crystal	space group	case	method	work function φ [eV]	observed
Fe5Al6	Immm	(001) surface	r2SCAN	4.41	-
perovskite OsCaO₃	-	(121)-oriented surface	r2SCAN	4.56	-
FeNiSi₄ (iron nickel silicide)	P4/mmm	(101)-oriented surface, no spin	r2SCAN	5.20	-
Ta₂C (tantalum carbide)	P-3m1	(10-12)-oriented surface	r2SCAN	4.15	-
Co-Nb-Al compound Co₂NbAl	I4/mmm	(114)-oriented surface	r2SCAN	4.46	-
Ac-Cu-Ga compound Ac₂CuGa₃	P6/mmm	(20-21)-oriented surface	r2SCAN	3.30	-
Os₅Ta₂GeB₂	P4/mbm	(110)-oriented surface	r2SCAN	4.64	-
Ti-Ta-Mo compound TiTaMo₄	P4/mmm	(103)-oriented surface	r2SCAN	4.62	-
VSi₂ (vanadium silicide)	I4/mmm	(001)-oriented surface	r2SCAN	4.11	VSi2 (P6222): work function 3.2 eV (298 K)
Ba₂Ag₂O₅ (barium silver oxide)	P4₂/m	(110)-oriented surface	r2SCAN	3.32	-
Pt-Tl-Pb compound PtTlPb	P4/mbm	(110)-oriented surface	r²SCAN+rVV10	4.05	-
Mn₁₁Ge₈ (manganese germanide)	Pnma	(001)-oriented surface	r2SCAN	4.23	-
Hf-Sn compound Hf₅Sn₃	P6₃/mcm	(11-20)-oriented surface	r2SCAN	4.58	-
LiTa4Os5	C2/m	(010) surface	r2SCAN	4.80	-
Al₃Si (aluminum silicide)	Pm-3m	(211)-oriented surface	r2SCAN	4.21	-
MoReB2	I41md	(110) surface	r2SCAN	4.89	-